1. CaCu (Pm-3m, cubic): DFT (r2SCAN) density of states within about 0.2 eV of the Fermi level 0.720 states/eV per atom, mean Fermi velocity 6.386 10⁵ m/s, shear modulus (Hill average) 20.26 GPa, Young's modulus (Hill average) 52.29 GPa, elastic constant C11 66.34 GPa, elastic constant C12 29.26 GPa
2. ordered InAs0.5Sb0.5 (P4/nmm, tetragonal), starting from the Pmmn structure: DFT-LDA (remark: doubtful) density of states within about 0.2 eV of the Fermi level 0.344 states/eV per atom